Cd$_{5}$S$_{4}$Se (I$\bar{4}$, no. 82)
functional: Stillinger-Weber (force field)
elastic stiffness constant C$_{44}$: 44.16 GPa
VRH Poisson's ratio: 0.229
speed of sound (longitudinal, polycrystalline): 4.714 km s⁻¹
transverse wave speed c$_{T}$ in a polycrystalline solid: 2.793 km s⁻¹
Debye temperature from elastic wave velocities: 313.4 K

Ga$_{4}$Bi$_{3}$SbS$_{8}$ (R$\bar{3}$m, no. 166)
functional: PET-OMat-S (machine-learned potential)
elastic stiffness constant C$_{44}$: 31.93 GPa
frequency of the highest optical mode at Γ in the computed cell: 231.7 cm⁻¹
GaBiS$_{2}$–GaSbS$_{2}$ mixing energy (R$\bar{3}$m endmembers as reference): 1.411 meV/atom
VRH Poisson's ratio: 0.313
speed of sound (longitudinal, polycrystalline): 3.796 km s⁻¹
transverse wave speed c$_{T}$ in a polycrystalline solid: 1.982 km s⁻¹

AgLaO$_{2}$ (R$\bar{3}$m, no. 166)
functional: SevenNet-0 (machine-learned potential)
elastic stiffness constant C$_{44}$: 10.34 GPa
VRH Poisson's ratio: 0.380

Fe$_{3}$GaSi$_{2}$ (P6/mmm, no. 191)
functional: SevenNet-l3i5 (machine-learned potential)
elastic stiffness constant C$_{44}$: 70.23 GPa
VRH Poisson's ratio: 0.284

Ta2Pt (I4/mcm)
functional: PET-OMat-S (machine-learned potential)
elastic stiffness constant C$_{44}$: 97.48 GPa
VRH Poisson's ratio: 0.316
speed of sound (longitudinal, polycrystalline): 4.530 km s⁻¹
transverse wave speed c$_{T}$ in a polycrystalline solid: 2.350 km s⁻¹
Debye temperature from elastic wave velocities: 300.3 K

FeCoNi (P4/mmm, no. 123)
functional: MEAM (force field)
elastic stiffness constant C$_{44}$: 89.57 GPa
VRH Poisson's ratio: 0.333
speed of sound (longitudinal, polycrystalline): 5.897 km s⁻¹
transverse wave speed c$_{T}$ in a polycrystalline solid: 2.949 km s⁻¹
Debye temperature from elastic wave velocities: 438.5 K
experiment: FeCoNi (Fm-3m): Poisson's ratio = 0.35 (polycrystal)

Rb$_{2}$MgSnTe$_{4}$ (I$\bar{4}$2m, no. 121)
functional: SevenNet-l3i5 (machine-learned potential)
elastic stiffness constant C$_{44}$: 3.05 GPa
frequency of the highest optical mode at Γ in the computed cell: 208.9 cm⁻¹
VRH Poisson's ratio: 0.350
speed of sound (longitudinal, polycrystalline): 2.244 km s⁻¹
transverse wave speed c$_{T}$ in a polycrystalline solid: 1.078 km s⁻¹
Debye temperature from elastic wave velocities: 107.4 K

Zr$_{2}$N$_{2}$O (I4/mmm, no. 139)
functional: SevenNet-l3i5+D3(BJ) (machine-learned potential)
elastic stiffness constant C$_{44}$: 13.47 GPa
VRH Poisson's ratio: 0.406
speed of sound (longitudinal, polycrystalline): 6.663 km s⁻¹
transverse wave speed c$_{T}$ in a polycrystalline solid: 2.655 km s⁻¹
Debye temperature from elastic wave velocities: 341.4 K

BaCdBiF (P4/nmm)
functional: SevenNet-l3i5+D3(BJ) (machine-learned potential)
remark: doubtful: the cell is unstable against strain in DFT
elastic stiffness constant C$_{44}$: 10.24 GPa
VRH Poisson's ratio: 0.394
speed of sound (longitudinal, polycrystalline): 3.029 km s⁻¹
transverse wave speed c$_{T}$ in a polycrystalline solid: 1.268 km s⁻¹
Debye temperature from elastic wave velocities: 142.6 K

CoPt$_{3}$ (P4/mmm, no. 123)
functional: MEAM (force field)
elastic stiffness constant C$_{44}$: 104.4 GPa
VRH Poisson's ratio: 0.363
speed of sound (longitudinal, polycrystalline): 4.379 km s⁻¹
transverse wave speed c$_{T}$ in a polycrystalline solid: 2.030 km s⁻¹
Debye temperature from elastic wave velocities: 280.6 K

CsAgO (I4/mmm)
functional: MACE-MPA-0 (machine-learned potential)
elastic stiffness constant C$_{44}$: 2.11 GPa
VRH Poisson's ratio: 0.386
speed of sound (longitudinal, polycrystalline): 2.386 km s⁻¹
transverse wave speed c$_{T}$ in a polycrystalline solid: 1.029 km s⁻¹
Debye temperature from elastic wave velocities: 113.8 K

hexagonal In1 La3 Mn1 S7 (#173)
functional: MACE-MPA-0 (machine-learned potential)
remark: not the ground state
elastic stiffness constant C$_{44}$: 26.98 GPa
frequency of the highest optical mode at Γ in the computed cell: 330.4 cm⁻¹
VRH Poisson's ratio: 0.285
speed of sound (longitudinal, polycrystalline): 4.106 km s⁻¹
transverse wave speed c$_{T}$ in a polycrystalline solid: 2.252 km s⁻¹
Debye temperature from elastic wave velocities: 258.5 K

W6Ni7 (R-3m)
functional: EAM (force field)
elastic stiffness constant C$_{44}$: 70.92 GPa
VRH Poisson's ratio: 0.314
speed of sound (longitudinal, polycrystalline): 4.790 km s⁻¹
transverse wave speed c$_{T}$ in a polycrystalline solid: 2.495 km s⁻¹
Debye temperature from elastic wave velocities: 350.5 K

TiCuAl (P$\bar{6}$m2, no. 187)
functional: PET-OMat-S (machine-learned potential)
elastic stiffness constant C$_{44}$: 66.47 GPa
VRH Poisson's ratio: 0.249
speed of sound (longitudinal, polycrystalline): 6.269 km s⁻¹
transverse wave speed c$_{T}$ in a polycrystalline solid: 3.623 km s⁻¹
Debye temperature from elastic wave velocities: 486.6 K

SrZnO$_{2}$ (strontium zinc oxide) (P3$_{1}$21, no. 152)
functional: MACE-MPA-0 (machine-learned potential)
elastic stiffness constant C$_{44}$: 31.12 GPa
frequency of the highest optical mode at Γ in the computed cell: 563.5 cm⁻¹
VRH Poisson's ratio: 0.350
speed of sound (longitudinal, polycrystalline): 5.114 km s⁻¹
transverse wave speed c$_{T}$ in a polycrystalline solid: 2.456 km s⁻¹
Debye temperature from elastic wave velocities: 327.5 K

Sr$_{2}$MgZn (Fm$\bar{3}$m, no. 225)
functional: DFT (PBEsol)
elastic stiffness constant C$_{44}$: 19.71 GPa
VRH Poisson's ratio: 0.242
speed of sound (longitudinal, polycrystalline): 3.490 km s⁻¹
transverse wave speed c$_{T}$ in a polycrystalline solid: 2.035 km s⁻¹
Debye temperature from elastic wave velocities: 212.9 K

KInF$_{3}$ (R$\bar{3}$, no. 148)
functional: SevenNet-l3i5 (machine-learned potential)
elastic stiffness constant C$_{44}$: 11.05 GPa
VRH Poisson's ratio: 0.340
speed of sound (longitudinal, polycrystalline): 3.490 km s⁻¹
transverse wave speed c$_{T}$ in a polycrystalline solid: 1.719 km s⁻¹
Debye temperature from elastic wave velocities: 213.6 K

FeCoPt$_{4}$Ni$_{4}$ (P4mm, no. 99)
functional: PET-OMat-S (machine-learned potential)
elastic stiffness constant C$_{44}$: 108.8 GPa
VRH Poisson's ratio: 0.317
speed of sound (longitudinal, polycrystalline): 4.571 km s⁻¹
transverse wave speed c$_{T}$ in a polycrystalline solid: 2.364 km s⁻¹
Debye temperature from elastic wave velocities: 335.3 K

Al3Ga3PAs5 (R3)
functional: PET-OMat-S (machine-learned potential)
elastic stiffness constant C$_{44}$: 34.22 GPa
frequency of the highest optical mode at Γ in the computed cell: 381.9 cm⁻¹
VRH Poisson's ratio: 0.239
Vickers hardness (empirical model): 6.118 GPa
speed of sound (longitudinal, polycrystalline): 5.331 km s⁻¹
transverse wave speed c$_{T}$ in a polycrystalline solid: 3.122 km s⁻¹

Ag3InAl2Se6 (I-4)
functional: PET-MAD-S 1.6+D3(BJ) (machine-learned potential)
elastic stiffness constant C$_{44}$: 20.08 GPa
VRH Poisson's ratio: 0.372

MnNi$_{2}$Cu (I4/mmm, no. 139)
functional: PET-OMat-S (machine-learned potential)
elastic stiffness constant C$_{44}$: 113.9 GPa
VRH Poisson's ratio: 0.155
speed of sound (longitudinal, polycrystalline): 4.570 km s⁻¹
transverse wave speed c$_{T}$ in a polycrystalline solid: 2.919 km s⁻¹
Debye temperature from elastic wave velocities: 423.4 K

SrS$_{3}$ (strontium trisulfide) (P$\bar{4}$2$_{1}$m, no. 113)
functional: PET-MAD-S 1.6 (machine-learned potential)
elastic stiffness constant C$_{44}$: 20.74 GPa
VRH Poisson's ratio: 0.273
speed of sound (longitudinal, polycrystalline): 4.669 km s⁻¹
transverse wave speed c$_{T}$ in a polycrystalline solid: 2.610 km s⁻¹
Debye temperature from elastic wave velocities: 306.1 K

Zr$_{2}$MoSi$_{2}$ (P4/mbm, no. 127)
functional: PET-MAD-S 1.6 (machine-learned potential)
elastic stiffness constant C$_{44}$: 111.7 GPa
frequency of the highest optical mode at Γ in the computed cell: 427.1 cm⁻¹
VRH Poisson's ratio: 0.206
speed of sound (longitudinal, polycrystalline): 6.904 km s⁻¹
transverse wave speed c$_{T}$ in a polycrystalline solid: 4.201 km s⁻¹
Debye temperature from elastic wave velocities: 536.9 K

AgSn$_{5}$Sb$_{4}$ (I4/mmm, no. 139)
functional: PET-MAD-S 1.6 (machine-learned potential)
elastic stiffness constant C$_{44}$: 4.44 GPa
VRH Poisson's ratio: 0.360

MnFe$_{3}$ (I4/mmm, no. 139)
functional: MEAM (force field)
elastic stiffness constant C$_{44}$: 69.25 GPa
VRH Poisson's ratio: 0.370
speed of sound (longitudinal, polycrystalline): 5.258 km s⁻¹
transverse wave speed c$_{T}$ in a polycrystalline solid: 2.386 km s⁻¹
Debye temperature from elastic wave velocities: 350.5 K

Mn2Co4Ga2C (I4/mmm)
functional: PET-OMat-S (machine-learned potential)
elastic stiffness constant C$_{44}$: 91.37 GPa
VRH Poisson's ratio: 0.299
speed of sound (longitudinal, polycrystalline): 5.777 km s⁻¹
transverse wave speed c$_{T}$ in a polycrystalline solid: 3.091 km s⁻¹
Debye temperature from elastic wave velocities: 459.4 K

V$_{2}$Mn$_{3}$CoSi$_{2}$ (R3m, no. 160)
functional: PET-OMat-S (machine-learned potential)
elastic stiffness constant C$_{44}$: 128.0 GPa
VRH Poisson's ratio: 0.258
speed of sound (longitudinal, polycrystalline): 7.566 km s⁻¹
transverse wave speed c$_{T}$ in a polycrystalline solid: 4.321 km s⁻¹
Debye temperature from elastic wave velocities: 638.2 K

NiPdGe (P-62m)
functional: MACE-MPA-0 (machine-learned potential)
elastic stiffness constant C$_{44}$: 57.79 GPa
frequency of the highest optical mode at Γ in the computed cell: 242.0 cm⁻¹
Pd$_{2}$Ge–Ni$_{2}$Ge mixing energy (P$\bar{6}$2m endmembers as reference): 88.77 meV/atom
VRH Poisson's ratio: 0.409
speed of sound (longitudinal, polycrystalline): 4.407 km s⁻¹
transverse wave speed c$_{T}$ in a polycrystalline solid: 1.727 km s⁻¹

TiRh$_{8}$ (I4/mmm, no. 139)
functional: PET-OMat-S (machine-learned potential)
elastic stiffness constant C$_{44}$: 159.0 GPa
VRH Poisson's ratio: 0.273
speed of sound (longitudinal, polycrystalline): 5.905 km s⁻¹
transverse wave speed c$_{T}$ in a polycrystalline solid: 3.300 km s⁻¹
Debye temperature from elastic wave velocities: 451.9 K

Fe6Co2N (I4/mmm)
functional: MACE-MPA-0 (machine-learned potential)
elastic stiffness constant C$_{44}$: 136.3 GPa
VRH Poisson's ratio: 0.319
speed of sound (longitudinal, polycrystalline): 6.822 km s⁻¹
transverse wave speed c$_{T}$ in a polycrystalline solid: 3.518 km s⁻¹
Debye temperature from elastic wave velocities: 527.2 K

ZrTiNbN$_{3}$ (I4mm, no. 107)
functional: PET-OMat-S (machine-learned potential)
elastic stiffness constant C$_{44}$: 69.11 GPa
VRH Poisson's ratio: 0.303
speed of sound (longitudinal, polycrystalline): 7.588 km s⁻¹
transverse wave speed c$_{T}$ in a polycrystalline solid: 4.037 km s⁻¹
Debye temperature from elastic wave velocities: 602.8 K

HgZnTe2 (I-42d)
functional: DFT (r2SCAN)
elastic stiffness constant C$_{44}$: 26.38 GPa
VRH Poisson's ratio: 0.313
speed of sound (longitudinal, polycrystalline): 3.207 km s⁻¹
transverse wave speed c$_{T}$ in a polycrystalline solid: 1.674 km s⁻¹
Debye temperature from elastic wave velocities: 176.3 K